- O vacancy with added H near the interface of orthorhombic Hf0.5Zr0.5O2(100) on amorphous SiO2, 0.3 Å from interface 1, on the orthorhombic Hf0.5Zr0.5O2 side: r2SCAN meta-GGA (remark: one site in one model; includes a wider rearrangement of the stack; the same calculation in HSE06 missed its lab check) thermodynamic transition level (+1/-1) with respect to the valence band maximum of orthorhombic Hf0.5Zr0.5O2 3.45 eV